At the r2SCAN with HSE06 band edges level, a native Mg interstitial (Mgᵢ) in trigonal ordered Mg₀.₁₂₅Zn₀.₈₇₅O in P3m1 (Δμ at the growth limit of lowest defect ΔHf) (remark: further charges may be stable) shows a formation energy with Fermi level at valence band top (charge +2) of -1.95 eV, a formation energy with Fermi level at valence band top (charge +1) of 0.69 eV and a formation energy with Fermi level at valence band top (charge 0) of 3.46 eV.
According to r2SCAN+rVV10 with HSE06 band edges, a vacant Se site (VSe) in monoclinic GaSe in C2/m (4i position, fractional coordinates 0.34, 0, 0.94) (remark: further charges may be stable) has a unpaired electrons (charge +2) of 0.00, a unpaired electrons (charge 0) of 0.00, a unpaired electrons (charge -1) of 1 and a unpaired electrons (charge -2) of 0.00.
At the r²SCAN level, the (10-11) surface of MnNi4Ga3 in R-3m (ending in Mn over Ni) shows a work function of 3.97 eV.
At the HSE06 level, monoclinic Ba₆Te₂Se₃S(512) surface in C2/m (outermost layer Ba₂TeSe (out of Ba₆Te₂Se₃S), subsurface Ba₄TeSe₂S (out of Ba₆Te₂Se₃S) and Ba₆Te₂Se₃S, from the bulk band edges) shows an electron affinity of 2.41 eV.
According to r2SCAN+rVV10 with HSE06 band edges, a native Al interstitial (Alᵢ) in monoclinic Al₂GaSb₃ in Cc (remark: further charges may be stable) has a transition level above valence band (+1/0) of 1.57 eV and a transition level below conduction band (+1/0) of 0.02 eV.
At the HSE06 level, orthorhombic SnSO₄(001) surface in Pnma (outermost layer O, subsurface O and S, from the bulk band edges) shows an ionization potential of 8.16 eV.
According to PBE0, a La–Si defect pair (LaZr–SiZr) in monoclinic ZrO₂ in P2₁/c has a binding energy (positive if they attract) (La_Zr(-1) + Si_Zr(+1) → La_Zr–Si_Zr(0)) of 1.08 eV and a binding energy (positive if they attract) (La_Zr(-1) + Si_Zr(0) → La_Zr–Si_Zr(-1)) of 0.70 eV.
According to r2SCAN with HSE06 band edges, a vacant Zn site (VZn) in orthorhombic ZnCaSrP₂ in Cmc2₁ (remark: further charges may be stable) has a transition level above valence band (+2/-2) of 0.18 eV and a transition level below conduction band (+2/-2) of 0.82 eV.
According to r2SCAN+rVV10, the (-111) surface of C12H12Br3N2Sb in P-1 (ending in H (out of CH2) over H, half a plane of H, half a plane of H, CH (out of CH2) and C) has an outer atoms move out from slab middle (H) of 0.12 Å.
According to r²SCAN, orthorhombic BiSc₄S₂(130) surface in Cmcm (outermost layer Bi, subsurface Sc) has a tensile surface stress averaged over directions of 1.6 N/m.
At the r²SCAN level, the (001) surface of DyPd2Ga in Pnma (ending in DyGa over 2 Pd) shows a work function of 3.75 eV.
At the r²SCAN level, monoclinic FeAg₂F₆(110) surface in C2/m (outermost layer Ag, subsurface 2 F) shows an outer atoms move out from slab middle (Ag) of -0.15 Å.
At the r2SCAN with HSE06 band edges level, an Y-for-Th substitution (YTh) in monoclinic Mo₄ThRb₄O₁₆ in C2/c shows a unpaired electrons (charge +1) of 0.00, a unpaired electrons (charge 0) of 1 and a unpaired electrons (charge -1) of 0.00.
According to r2SCAN+rVV10, orthorhombic ordered Mg₀.₅Cd₀.₅Te in Pmc2₁ has an energy above hull of 4 meV/atom, a cohesive energy of 2.81 eV/atom, a density of 4.78 g/cm³ and a formation energy with spin-orbit coupling of -0.760 eV/atom.
At the r²SCAN level, monoclinic Ru₂Y₅(110) surface in C2/c (outermost layer Y, subsurface Ru) shows a surface energy of 1.22 J/m2.
At the HSE06 level, a random solid solution of GaS₀.₆₂₅Se₀.₃₇₅ in P6₃/mmc shows a calculated band gap with spin-orbit coupling of 2.18 eV, a calculated least direct gap of 2.41 eV and a calculated gap bowing of 0.00 eV.
At the r²SCAN level, C15 Mo₂Hf(311) surface (outermost layer Hf, subsurface 3 Mo and, on the other side, outermost layer Mo, subsurface Hf) shows a mean surface energy of 2.86 J/m² and a mean tensile surface stress averaged over directions of 2.7 N/m.
At the r2SCAN+rVV10 level, 3R-NbS₂ shows a nearest neighbours (Nb–S) of 2.48 Å.
At the r2SCAN with HSE06 band edges level, a Zr-for-Sc substitution (ZrSc) in AlScO₃ perovskite (remark: further charges may be stable) shows a unpaired electrons (charge +1) of 0.00 and a unpaired electrons (charge 0) of 1.
At the r2SCAN+rVV10 with HSE06 band edges level, a vacant Hf site (VHf) in monoclinic Hf₂TeS₆ in C2/m shows a transition level above valence band (0/-4) of 1.11 eV and a transition level below conduction band (0/-4) of 0.64 eV.
At the HSE06 level, a native Sr interstitial (Srᵢ) in orthorhombic Sr₂GeO₄ in Fddd (remark: further charges may be stable) shows a transition level above valence band (+2/+1) of 4.60 eV and a transition level below conduction band (+2/+1) of 0.63 eV.
According to r²SCAN, tetragonal Zn₃TiZr₂(101) surface in P4/mmm (outermost layer Zn, subsurface Zr) has a work function of 3.89 eV.
According to r2SCAN with HSE06 band edges, a Ni-for-Cu substitution (NiCu) in tetragonal Cu₂BiLaO₂Se₂ in P4mm has an emission width at 300 K (hole capture at charge 0) of 0.28 eV.
At the r²SCAN level, tetragonal Sn₂Au₂Sr(001) surface in P4/nmm (outermost layer a half layer of Au, subsurface Sn) shows a work function of 4.57 eV.